Simulation summary

- TiN in Fm-3m, tensile loading in the [221] direction, uniaxial stress state: r²SCAN Ti-N bond length (most elongated bond of this type) under a tensile strain of 0% 2.116 Å, Ti-N bond length (most elongated bond of this type) under a tensile strain of 1% 2.122 Å, Ti-N bond length (most elongated bond of this type) under a tensile strain of 2.5% 2.132 Å, Ti-N bond length (most elongated bond of this type) under a tensile strain of 5% 2.149 Å, Ti-N bond length (most elongated bond of this type) under a tensile strain of 7.5% 2.169 Å, Ti-N bond length (most elongated bond of this type) under a tensile strain of 10% 2.192 Å
- bare W(110) versus amorphous SiO2 with 4.1 OH per nm², initial uptake of (cyclopentadienyl)trimethoxohafnium after the inhibitor (dimethylamino)trimethylsilane (100 Pa; a full layer wherever it stays), precursor at 10 Pa: transition-state theory on r²SCAN+rVV10 (no better than guessing on published processes) (remark: this method missed its lab check on sticking probabilities; first steps on ideal surfaces, not a film's selectivity; one patch of a glass that a learned potential made; the slab has a lower form; this approach missed its lab check on selectivity; uptake on SiO2 is rough; uptake on W(110) is rough) log10 of the relative uptake rate on W(110) versus SiO₂ at 150 °C 5.3, log10 of the relative uptake rate on W(110) versus SiO₂ at 250 °C 4.3
- H-decorated O vacancy near the interface of amorphous HfO₂ on amorphous In₃GaZn₂O₈, depth in a-In₃GaZn₂O₈ = 0.5 Å, relative to interface 1: r²SCAN (remark: one site in one model; the passivant doesn't stay bonded at the defect; the same calculation in HSE06 missed its lab check) thermodynamic transition level ε(+3/+1) relative to the valence band maximum of amorphous In₃GaZn₂O₈ 0.73 eV
- amorphous InGaZnO4 (cooled at 270 K/ps), Ga atom (bonded to 4 O; 3.21 Å from the defect) at interstitial H (charge -1; as H on metal; nearest metals Zn at 1.7 Å, Zn at 1.7 Å, Zn at 2.4 Å, Zn at 2.5 Å and Zn at 3.0 Å): r²SCAN (remark: such values missed their lab check; a learned potential made the glass; usually not the lowest form at this charge) ⁷¹Ga quadrupole coupling C_Q (eQV_zz/h) 20.1 MHz, EFG asymmetry parameter η 0.76